Calculated properties

r2SCAN meta-GGA predicts that the hydrogen–magnesium complex (H_i–Mg_Hf) in ordered Hf0.5Zr0.5O2 (Pc) (modeled as an ordered alloy) (remark: the host may rearrange around Mg_Hf–H_i(+2); a lower state of Mg_Hf–H_i(+2) may be missing; the host may rearrange around Mg_Hf(+1); a lower state of Mg_Hf(+1) may be missing) has a pairing energy (Mg_Hf (q = +1) + H_i (q = +1) -> (Mg_Hf–H_i) (q = +2), energy released on pairing) of 0.56 eV.
r2SCAN meta-GGA gives a (001) slab of lithium tin sulfide Li2SnS3 (C2/c) (outermost layer half a plane of Li, subsurface 3 S) a surface formation energy of 0.45 J m-2.